Computed values

* GaAs (gallium arsenide), barium on the gallium site, net charge -1, off-centre Ba in the optimised geometry: r²SCAN off-center displacement of Ba 0.78 Å
* coherent Rh/MgO(100) film-substrate system, with Rh strained to the bare substrate: rev-vdW-DF2 (remark: the same calculation in r2SCAN+rVV10 missed its lab check on wetting) incremental formation energy per atom of layer 1 vs. unstrained bulk metal (negative values indicate wetting) 2.44 eV, layer 2 addition energy per atom, relative to the equilibrium bulk metal -0.08 eV, layer 3 addition energy per atom, relative to the equilibrium bulk metal 0.23 eV, change in surface free energy from the first ML at 0 K, with the metal chemical potential set to the bulk metal 4.45 J m⁻², binding energy per atom of the first monolayer relative to free atoms (positive = bound) 3.67 eV
* interstitial H at the Σ3 (111)[11̄0] symmetric tilt grain boundary in RhAl with the CsCl structure, energetically preferred interstitial position, 0.61 nm² of boundary area per solute atom: r²SCAN (remark: not checked against measurements) segregation energy referenced to an interstitial site in bulk RhAl (negative values favor segregation) -0.94 eV
* aqueous conversion of [RuO2F(OH)(H2O)] (trigonal bipyramidal, triplet) to [RuO2F(OH)(H2O)] (trigonal bipyramidal, singlet): r2SCAN-D4/SMD//B3LYP-D4 with no outer waters (remark: not checked against measurements) change in standard Gibbs free energy at 25 °C 7.0 kJ mol⁻¹
* two-atom system of uncharged Te and Xe in free space, lowest electronic state found, head-on collision, vs. center-of-mass energy: scalar-relativistic Hartree-Fock (remark: not checked against measurements) closest-approach distance at 1 eV 2.995 Å, closest-approach distance at 3 eV 2.436 Å, closest-approach distance at 10 eV 2.008 Å, closest-approach distance at 30 eV 1.684 Å, closest-approach distance at 100 eV 1.330 Å, closest-approach distance at 300 eV 1.033 Å
* dimer-reconstructed Si(100)-(2×1) surface with each dimer atom capped by one H, etch step (*Ge)2(*GeH)SiH + HCl(g) → (*Ge)(*GeH)SiHCl + *GeH (HCl breaking the Si-Ge back bond; Ge in place of three of the site's Si neighbours), A = 1.18 nm² per surface cell: r2SCAN+rVV10 ZPE correction to E_ads before reaction 0.03 eV
* gas-phase reaction P(NHtBu)3 → P(NH2)(NHtBu)2 + Me2C=CH2: CCSD(T)//PBE0-D3(BJ) (remark: not checked against measurements) ΔH‡ (298 K), one step 285.6 kJ mol⁻¹
* free-standing (110) film of 8 cation layers cut from zinc blende (F-43m) GaN, hkl relative to a 4.5 Å × 4.5 Å × 4.5 Å cell, unpassivated: one-shot HSE06 on r2SCAN+rVV10 orbitals and geometries (remark: not checked against measurements; the k-mesh can miss a band edge) bulk-referenced electron affinity (average of the two surfaces) 3.75 eV
* gaseous GaMe2(NHtBu), name: (tert-butylamido)dimethylgallium: r2SCAN-D4//ωB97X-D3(BJ) (remark: this method's mean absolute error is over its lab check's limit) vertical ionization energy 8.04 eV
* pristine (0001) facet of β-phase Si₃N₄, Cl atom (bonded to Si of the surface; one of 3 alike) of reacted AlCl3 (split into Al (on N) and 3 × Cl (on Si)), 0.67 nm⁻² coverage: HSE06 ΔSCF on r2SCAN+rVV10 geometries (remark: not checked against measurements; the surface is metastable, as it has a lower form; other products may be lower) Cl 2p3/2 CLS vs. Al-bonded Cl in gas-phase AlCl₃ -1.36 eV
* zb-Al₀.₆₇Sc₀.₃₃N with 6.25% of the cations replaced by Ca and 2.08% of the N sites left vacant for charge compensation, fully relaxed Al₂₉Sc₁₆Ca₃N₄₇ supercell, one special quasi-random structure: r²SCAN (remark: not checked against measurements) energy above the wurtzite phase 135.5 meV per formula unit
* lone silver adatom on suspended monolayer 1H-WSe₂ with a tungsten monovacancy: rev-vdW-DF2 on r2SCAN+rVV10 geometries (remark: the same calculation in r2SCAN+rVV10 missed its lab check) binding energy at the most stable site, relative to the free atom (positive = bound) 2.75 eV, relative energy of the permeation transition state (reference: isolated atom) -2.72 eV, most favorable site energy, adatom on the perfect sheet as reference -2.17 eV, energy difference between the penetration transition state and an adatom on the pristine sheet, positive if the transition state is higher -2.14 eV
* silicon oxycarbide (amorphous, 9 at% C, 0 at% H, model formula Si₄₂C₁₀O₆₄), reaction Si-O + NH3 → Si-NH2 + H-O of one molecule with one Si-O bond, for one 1.67 Å Si–O bond chosen for its low-energy transition state, attacked Si coordinated by 4 O, leaving O by 2 Si, Si–O–Si angle 158°: transition-state theory on r2SCAN+rVV10 (remark: not checked against measurements; the glass is a bond-switching model; other bonds change too; includes the molecule's move from another atom, where it may react more easily; no tunnelling or back reaction) log10(A/s⁻¹) at 25 °C (ZPE term included in A) 13.1, log10 of the rate constant in s⁻¹ from the pre-reaction complex at 400 °C 7.2, log10(A/s⁻¹) at 400 °C (ZPE term included in A) 12.8, log10 of the rate constant in s⁻¹ from the pre-reaction complex at 900 °C 9.5, log10(A/s⁻¹) at 900 °C (ZPE term included in A) 12.6
* amorphous InGaZn₄O₇ with an amorphous Al₂O₃ overlayer, O atom (bonded to 4 Zn at 1.93 to 2.28 Å; 1.4 Å into the amorphous InGaZn4O7 from the interface) in a stack: PBEsol ΔSCF on HSE06 geometries (remark: atoms' shifts narrowly missed their lab check; one small model of the interface) oxygen 1s binding energy minus its average over the interior of the amorphous InGaZn₄O₇ layer -0.34 eV, ΔEB(O 1s, initial state) relative to the amorphous InGaZn₄O₇ interior mean -0.44 eV, screening contribution to the O 1s binding energy shift relative to the average in the amorphous InGaZn₄O₇ interior 0.10 eV
* (Ba, Ta) co-doped monoclinic Hf₀.₅Zr₀.₅O₂ (P21/c) with 6.25% Ba and 12.5% Ta on the cation sites, fully relaxed Hf₁₃Zr₁₃Ta₄Ba₂O₆₄ supercell, one special quasi-random structure: r2SCAN+rVV10 (remark: not checked against measurements; the monoclinic phase is strongly distorted) one third of the trace of the optical dielectric tensor 4.74
* bare W(110), reaction imidazole → C3H3N2* + H* (by C-H scission), 1.13 nm² cell: rev-vdW-DF2//r2SCAN+rVV10 (remark: r2SCAN+rVV10 missed its lab check on barriers; a lower path may exist) Ea from the adsorbed state 1.03 eV, energy of the transition state with respect to the separated reactants -1.45 eV
* rutile germanium dioxide, sodium on the germanium site, optimal growth conditions for doping, Na at -2.81 eV and Ge at -3.25 eV on a chemical-potential scale where the pure elements are 0: r2SCAN with HSE06 band edges + a polaron self-interaction correction (remark: not checked against measurements) defect formation energy ΔHD,q (q = -2, EF = EV) 9.61 eV, defect formation energy at mid-gap 5.86 eV
* reaction Ti(CH3CH(CH3)O)* → Ti(CH3C(CH3)O)* + H* on Si-terminated C49-TiSi2(021) (axes a < c < b): r2SCAN+rVV10//rev-vdW-DF2 (remark: this method puts whole depositions too far uphill) reaction energy with each species adsorbed separately 0.22 eV
* gaseous Nb(OEt)2, name: diethoxoniobium: ωB97M-V//ωB97X-D3(BJ) Nb 5s character of the excess-electron orbital in the relaxed anion 71 %, Nb 4d character of the excess-electron orbital in the relaxed anion 24 %, root-mean-square (RMS) radius of the orbital occupied by the extra electron in the geometry-optimized anion 2.6 Å
* AlN (aluminum nitride), carbon at an interstitial site, q = 0, S = 1, approx. Cs point group: DD-PBE0 on HSE06 geometries (remark: the ground state is unsure) spin population summed over all Al atoms 0.31 electrons, spin population summed over all C atoms 0.80 electrons, spin population summed over all N atoms 0.89 electrons
* host In-O bond close to the interface of an amorphous Al₂O₃ film on amorphous In₃GaZn₂O₈, 1.7 Å into the amorphous In3GaZn2O8 from interface 1, total charge 0, reaction: In-O + H2 → In-H + H-O: r2SCAN + harmonic transition-state theory (remark: one path at one site in one model; may include a change elsewhere in the stack; only H's modes are counted, with one too many at the saddle; no tunnelling; not checked against measurements) hydrogen-to-deuterium isotope effect on the forward reaction rate at 125 °C 1.7, hydrogen-to-deuterium isotope effect on the forward reaction rate at 400 °C 1.5
* amorphous SiO₂ surface model (OH coverage = 4.1 nm⁻²), band of the rock of CH3 bonded to C (mixed with the skeletal bend at N bonded to two C and Hf; skeletal bend at Hf bonded to three N and O; the 3rd highest in wavenumber of 3 such; one mode per cell) at the reacting site before the step O-H* + O-Hf(NEtMe)3* → (O)2Hf(NEtMe)2* + HNEtMe (earlier: Hf(NEtMe)4 binds at O-H and loses NEtMe as HNEtMe), A_cell = 1.5 nm²: PBEsol (remark: not checked against measurements; one small patch, and a learned potential made the glass) IR band intensity per simulation cell (electric field along the surface normal) 1.1 km/mol
* amorphous In-Ga-Zn oxide (In:Ga:Zn = 1:1:2), In atom (neighbours O at 2.02, 2.08, 2.11, 2.14 and 2.57 Å; nearest metal Zn at 3.06 Å; 5.0 Å from the defect) at an O vacancy (charge +1; the missing O was bonded to 2 In and 1 Ga; nearest metals In at 2.1 Å, Ga at 2.5 Å, In at 2.6 Å, Zn at 3.1 Å and In at 4.0 Å): HSE06 on r2SCAN geometries (remark: a learned potential made the glass; this form is never the stable one in HSE06) s contribution to the local spin moment in the PAW sphere 0.002 electrons, atomic p spin population (PAW sphere) 0.001 electrons, atomic d spin population ρd within the PAW radius 0.000 electrons
* 4H-silicon carbide, palladium on the silicon site, h configuration on the Si sublattice, M(q = 0) = 2 μ_B, M(q = -1) = 3 μ_B: HISS + one-dimensional multiphonon theory with HSE06 coupling (remark: from an extrapolated curve; other routes probably dominate; such values missed their lab check badly, and real capture can be far faster) hole capture cross section by direct multiphonon emission at room temperature for the defect in charge state -1 3.6e-21 cm²